## InGaZnO4 in the amorphous state, O atom (bonded to 1 In and 3 Zn; 3.11 Å from the defect) at interstitial H (charge -1; as H on metal; nearest metals In at 1.9 Å, Ga at 2.0 Å, Zn at 2.6 Å, Ga at 3.1 Å and Zn at 3.4 Å)
HSE06 on r²SCAN geometries results
remark: such values missed their lab check; a learned potential made the glass; usually not the lowest form at this charge
quadrupole coupling C_Q of ¹⁷O: 3.34 MHz